{"compound": "ZrMoCS", "space_group": "#186", "system": "P3m1 order with 100% unlike pairs", "method": "PET-MAD-S 1.6 (machine-learned potential)", "E − E(P-6m2 order, 100% unlike pairs) [meV per atom]": -11.62}
{"compound": "Mg₄As₂S", "space_group": "#187", "system": "P-6m2 order with 50% unlike pairs", "method": "PET-OMat-S (machine-learned potential)", "E − E(P-6m2 order, 100% unlike pairs) [meV per atom]": 111.8}